First-principles data

Formula  Method  Remark  Electronic reaction energy [eV]  Reaction free energy with each gas at 1 bar (200 °C) [eV]  Reaction free energy with each gas at 1 bar (300 °C) [eV]  Reaction free energy with each gas at 1 bar (400 °C) [eV]
the reaction MoO2Br2(g) + 3/2 Si2H6(g) → Mo(s) + SiBr2(g) + 2 SiO(g) + 9/2 H2(g)  rev-vdW-DF2  this method missed its lab check, putting depositions too far uphill  2.86  -0.34  -0.95  -1.56
the reaction RuOF4(g) + 2 CH3CH2OH(g) → Ru(s) + 2 CH3CHO(g) + 1/2 O2(g) + 4 HF(g)  RPBE//rev-vdW-DF2  this method missed its lab check, putting depositions too far uphill  -0.68  -3.35  -3.85  -4.35
reaction 1/2 Al(CH3)3(g) + 1/2 [RhCl3]2(g) → Rh(s) + 1/2 AlCl3(g) + 3/2 CH3Cl(g)  RPBE//rev-vdW-DF2  this method missed its lab check, putting depositions too far uphill  -2.69  -3.10  -3.18  -3.26
the reaction 1/2 [IrCl3]2(g) + 3 HCOOH(g) → Ir(s) + 3 CO2(g) + 3/2 H2(g) + 3 HCl(g)  r2SCAN+rVV10//rev-vdW-DF2  this method missed its lab check, putting depositions too far uphill  -1.80  -4.63  -5.10  -5.58